Computed values

| Formula | Case | Theory | Remark | H(298 K) − ΣH(free reactants, 298 K) [kJ mol⁻¹] |
|---|---|---|---|---|
| the reactant complex of the gas-phase ligand exchange WO2Cl2 + AlI3 → WO2ClI + AlClI2 | singlet | ωB97M-V//ωB97X-D3(BJ) | not checked against measurements | -100.0 |